[hybrid DFT (HSE06)] α-MoB2 (P6/mmm): density of states within about 0.4 eV of the Fermi energy = 0.412 states/eV per atom
[SG4] ordered Ge2.5Si4.5C (Pm), Al_Si (site 4 of 9), on 1 of 18 sublattice sites: energy of substitution = 0.9 eV
[DFT (r2SCAN)] BaAgSF (P4/nmm), (100) surface, 12.6 Å film: CBM depth below vacuum = 2.3 eV
[hybrid DFT (HSE06)] Ti2Ta2Ru3Cu (R3m), neutral Ta_Ru (site 2 of 3), 32 atoms per supercell: density of states within about 0.4 eV of the Fermi energy = 0.321 states/eV per atom
[r2SCAN+D3(BJ)] Nb2Te (P4/nmm): a-axis length = 3.472 Å, c-axis lattice parameter = 10.61 Å
[DFT (LDA)] Hf6HgBiPb (P-6): density of states within about 0.4 eV of the Fermi energy = 0.679 states/eV per atom
[DFT (r2SCAN)] (010) NaO3 surface (Imm2), 13.5 Å thick film: mean nearest-neighbor separation = 1.584 Å, distance between the top and bottom atomic planes of the slab = 13.03 Å, minimum interatomic distance = 1.311 Å
[DFT (PBEsol)] (10-10) LaScNiP2 surface (P6_3mc), 6.9 Å thick film: calculated band-gap energy = 0.0 eV
[DFT (r2SCAN)] In2Ga3PSb4 (R3m): formation energy per atom = -0.2 eV/atom
[SG4] CaLaSe2 (I4_1/amd), neutral Vac_Ca, 32 atoms per supercell: density of states within about 0.4 eV of the Fermi energy = 0.387 states/eV per atom
[DFT (PBEsol)] In5PAs2Sb2 (Imm2), (100) surface, 6.6 Å film: CBM depth below vacuum = 4.6 eV
[DFT (LDA)] YPt2Ge2 (P4/nmm): calculated band-gap energy = 0.0 eV
[hybrid DFT (HSE06)] (001) Y2SnTe4 surface (C2/m), 13.5 Å thick film: calculated band-gap energy = 1.1 eV
[DFT (r2SCAN)] Ca2BiTaO6 (R-3), Pb_Bi, on 1 of 4 sublattice sites: a-axis length = 5.862 Å, c-axis lattice parameter = 14.15 Å, average distance from the dopant site to its 6 nearest neighbors = 2.349 Å, atomic volume change ΔΩ/Ω_0 = -0.183 %
[GAM] Ni6ZnCdO14 (R3): average electron effective mass = 2.44 mₑ
[revTPSS] Mg2CdZnO4 (P-4m2): calculated widest band gap in the vicinity of the Fermi level = 1.356 eV, calculated E_gap (HOMO-LUMO) = 1.356 eV
[TM] (111) K2PtCl6-type K2TiCl6 surface, 16.9 Å thick film: VBM depth below vacuum = 6.8 eV
[DFT (PBEsol)] AgIn5Sb (I4mm): cell volume per atom = 24 Å^3/atom
[DFT (r2SCAN)] CeFe2P2 (I4/mmm), Y substituting for Ce, 1 in 5: energy of substitution = 0.0 eV
[DFT (PBEsol)] Cu8Ge (I4/mmm): lowest zone-centre optic mode frequency (negative when imaginary) = 130.9 cm-1
[PET-OMat-S (machine-learned potential)] (100) BaPd5Ga2 surface (Immm), 9.9 Å thick film: surface energy = 0.9 J/m2
[hybrid DFT (HSE06)] (11-20) MoAlN2 surface (P3m1), 9.0 Å thick film: calculated band-gap energy = 0.0 eV
[DFT (r2SCAN)] HfZrW2Ag2 (Imma): formation energy per atom = 0.0 eV/atom
[DFT (r2SCAN)] VW (P4/nmm), (110) surface, 8.7 Å film: surface energy = 3.1 J/m2